Calculated properties

Within r2SCAN on HSE06 geometries, the complex formed by B substituting for Si and F substituting for O (B_Si–F_O) in alpha-quartz silica [P3_221, #154] (charge -1, spin 1/2, about C1 symmetry, nucleus: O with 2 Si at 1.61 Å, 3.91 Å from the atom with the most spin) (remark: this charge is never the stable one) is found to have a C_Q(¹⁷O) of -5.10 MHz and a ∫(ρ↑ − ρ↓) dV over the atom's Voronoi cell of 0.004 electrons.